Simulation summary

tetragonal cesium vanadium bromide (Cs3VBr7) in P4/mbm / r2SCAN+U+rVV10 / electron eff. mass (ab plane) 1.6 m_0 / effective mass of electrons along the crystallographic c axis 1.1 m_0
Na3CoO3 in P-1 / r2SCAN+U / stiffness coefficient c24 0.9 GPa / stiffness coefficient c25 -1.6 GPa / stiffness coefficient c26 -1.9 GPa / stiffness coefficient c34 4.0 GPa / stiffness coefficient c35 -2.5 GPa / stiffness coefficient c36 -6.0 GPa
MnV2Te4 in Fd-3m / r2SCAN+rVV10 / magnetic moment 1.29 Bohr magnetons per atom
triclinic C12H14N2O3 in P-1 / r2SCAN+rVV10 / me* 11.00 m_0